Task: estimate the HSE06+D3(BJ) result for 1T-niobium(IV) telluride.
Answer: density of states within about 0.4 eV of the Fermi level 0.483 states/eV per atom

Task: estimate the PBEsol result for Mn substituting for Ru in Ta3Ru [Pm-3n] (1 in 8).
Answer: substitution energy 0.88 eV

Q: What does r2SCAN give for a neutral P vacancy in Al4PSb3 [R3m] (32-atom cell, from the pure elements)?
A: The formation energy is 3.72 eV.

Q: What does r2SCAN0 give for a neutral native fluorine interstitial in potassium hexafluoroiridate(IV) [P-3m1, no. 164] (27-atom host supercell) (remark: doubtful)?
A: The theoretical widest gap near the Fermi level is 3.434 eV.

Task: estimate the HSE06 result for the (001) surface of PuB12 [Fm-3m] (11.1 Å film).
Answer: work function 5.19 eV

Q: What does r2SCAN+rVV10 give for BaLaZrTiN5 [I4/mmm, no. 139]?
A: The density of states within about 0.4 eV of the Fermi level is 0.526 states/eV per atom.

Task: estimate the LDA result for neutral carbon in an interstitial position in YZr2Ga9 [P4/mmm, no. 123] (24-atom host supercell, chemical potentials taken from the elemental phases).
Answer: formation energy 2.02 eV

Q: What does MACE-MPA-0 (machine-learned potential) give for Ti3SnC [Pm-3m, no. 221]?
A: The shear modulus (Hill average) is 69.86 GPa, the Young's modulus (Hill average) is 178.8 GPa, the elastic constant C11 is 235.7 GPa, the elastic constant C12 is 85.39 GPa, the elastic constant C44 is 66.53 GPa and the Poisson's ratio (Hill average) is 0.280.